Calculated properties

r2SCAN+U gives rhombohedral Fe3Sr2Ra3O12 (R3) a net magnetization of 0.0 μ_B/atom.